DFT results

formula; space group; functional; electronic density of states near the Fermi level (within about 0.2 eV) [states/eV per atom]
tetragonal Nb2TaW3; P4/mmm; optB88-vdW; 0.682
Y3PtZn2; P-3m1; r2SCAN+D3(BJ)-ATM; 0.545